With r2SCAN with HSE06 band edges, we obtain for ScCu2Ga on Si(001) (remark: this method failed its lab check) an electron barrier height of 0.10 eV and a hole barrier height of 1.01 eV.
With r2SCAN+rVV10 with HSE06 band edges, we obtain for Hf(0001)/Li₂O(111) an electron barrier height of 4.03 eV.